- vanadium aluminum carbide [P6_3/mmc], MAX phase, tensile loading along [2-1-10] under uniaxial-stress conditions: r2SCAN (remark: not checked against measurements; run without spin, though a magnetic state lies lower at the highest stress; approximate; only a few wavevectors were tested) true stress at the first instability (an elastic one) 32.0 GPa, engineering tensile strain at the first instability 17.7 %
- HfC [Fm-3m], in tension along [100], other stresses relaxed: r2SCAN (remark: not checked against measurements; approximate; only a few wavevectors were tested) true stress at the first instability (by a soft phonon) 26.3 GPa, engineering tensile strain at the first instability 8.5 %
- cerium dioxide [Fm-3m], C1 (fluorite) structure, fully relaxed tensile deformation in the [100] direction: r2SCAN (remark: not checked against measurements; run without spin, though a magnetic state lies lower at the highest stress; approximate; only a few wavevectors were tested) true stress at the first instability (by a soft phonon) 16.8 GPa, engineering tensile strain at the first instability 5.7 %
- rhodium aluminide [Pm-3m], tensile loading in the [111] direction, uniaxial stress state: r2SCAN (remark: not checked against measurements; approximate; only a few wavevectors were tested) true stress at the first instability (by a soft phonon) 22.5 GPa, engineering tensile strain at the first instability 16.7 %
- cobalt aluminide [Pm-3m], uniaxial tension along [100] superimposed on a constant hydrostatic pressure of 4 GPa, other stress components relaxed, stress and strain relative to the hydrostatic state: r2SCAN (remark: not checked against measurements; run without spin, though a magnetic state lies lower at the highest stress; approximate; only a few wavevectors were tested) true stress at the first instability (by a soft phonon) 26.2 GPa, engineering tensile strain at the first instability 27.1 %
- CuBe [Pm-3m], in tension along [110], other stresses relaxed: r2SCAN (remark: not checked against measurements; approximate; only a few wavevectors were tested) true stress at the first instability (by a soft phonon) 13.3 GPa, engineering tensile strain at the first instability 6.3 %
- platinum [Fm-3m], tensile loading in the [111] direction, uniaxial stress state: r2SCAN (remark: not checked against measurements; a lower, probably false magnetic state was set aside; approximate; only a few wavevectors were tested) true stress at the first instability (an elastic one) 6.48 GPa, engineering tensile strain at the first instability 4.4 %